With r2SCAN+rVV10 with independent particles and HSE06's gap, we obtain for K2SnO2 (P2_12_12_1, No. 19) an electronic contribution to the relative permittivity at the independent-particle level of 3.65, an Abbe number Vd of 10.6, a spread of the absorption onset energy E_onset between polarisations of 0.25 eV, a photovoltaic efficiency limit for an absorber thickness of 500 nm of 2.8 % and an α(589 nm) of 0.00 per μm.